Simulation summary

Compound	Symmetry	Case	Method	Remark	CBM effective mass [m_0]
RbCdSbBr₂Cl₄	C2	-	DFT-PBEsol	doubtful	1.19
Bi2SeS3	Cm	-	rev-vdW-DF2	doubtful	0.34
MgB2S4	I4/m	-	r²SCAN+D3(BJ)-ATM	-	0.58
NaLiRaSnSe₄	I4̄	-	DFT-PBEsol	-	0.25
BaSrCa₂Sb₂O	Imm2	-	DFT-PBEsol	-	0.17
Hf₂SiGeO₈	I4̄m2	-	DFT (r2SCAN)	-	0.59
Pt₃NiO₈	R3̄m	2D sheet, thickness 1 layer	DFT-PBEsol	-	3.36
YScAlInN₄	P2/m	-	DFT-PBEsol	doubtful	0.43